Simulation summary

formula; system; theory; remark; result
hydroxylated monoclinic HfO2(-111) surface (2.3 terminal OH/nm², 2.3 bridging OH/nm²); "N atom (in C16H40N4Ta; bonded to H, 2 C and Ta; donating an H bond to O) of reacted Ta(NtBu)(NEt2)3 (turned into C16H40N4Ta (with H from the slab, on O)), surface coverage 0.57 nm⁻²"; r2SCAN ΔSCF on r2SCAN+rVV10 geometries; "its lab check passed, but had no case like this; other products may be lower"; N 1s binding energy (referenced to the vacuum level of the adsorbate-free surface, calibrated to one measured line) 404.40 eV
NH2/NH-terminated β-Si3N4(0001) with 6.0 NH2 nm⁻² and 6.0 NH nm⁻²; "N atom (in a molecule with no bond to the surface; bonded to 2 C and Zr; accepting an H bond from N; one of 4 alike) of intact adsorbed Zr(NEtMe)4, surface coverage 0.67 nm⁻²"; PBEsol ΔSCF on r2SCAN+rVV10 geometries; its lab check passed, but had no case like this; "N 1s binding energy (referenced to the vacuum level of the adsorbate-free surface, calibrated to one measured line) 402.16 eV; ΔBE(N 1s) vs. the substrate peak 1.61 eV"